DFT results

Crystal & System & Method & Remark & Distance from Sr to its nearest atom [Å] \\
\hline
strontium interstitial in amorphous Si2N2O & charge state +1, averaged over the lowest-energy site in each cell & r2SCAN meta-GGA & this method missed its lab check; a learned potential made the glass; charge or spin leaves the guest in some cells; the guest binds to a flaw of the glass in some cells & 2.36 \\